## ZrAgAl (P-6m2), -0.75% uniaxial strain along [0001]
PBEsol results
lowest optical phonon at the zone centre (negative if imaginary): 108.4 cm⁻¹

## cubic ZrMnF6 (Fm-3m), +1% (001) biaxial strain
r2SCAN results
remark: doubtful: two programs disagree under PBEsol
lowest optical phonon at the zone centre (negative if imaginary): 29.23 cm⁻¹